grain boundary diffusion of O in bcc Mo along the Σ5(210)[001] symmetric tilt boundary by RPBE (remark: the same calculation in r2SCAN missed its lab check) => energy of the segregated solute minus that at its most stable site in bulk Mo -2.52 eV